Computed values

formula  case  functional  remark  result
benzotriazole adsorbed on bare TiN(100)  adsorbed without dissociation, 0.86/nm²  vdW-DF2  -  shortest adsorbate–surface N–Ti distance 2.23 Å
the gas-phase reaction Ta(NEt2)5 → Ta(NEt2)4 + NEt2  -  a collision-limit estimate on ωB97M-V//PBE0-D3(BJ)  not checked against measurements  upper-limit estimate of log10(k_∞ / s⁻¹) at T = 200 °C -5.5; upper-limit estimate of log10(k_∞ / s⁻¹) at T = 300 °C -0.7; upper-limit estimate of log10(k_∞ / s⁻¹) at T = 400 °C 2.6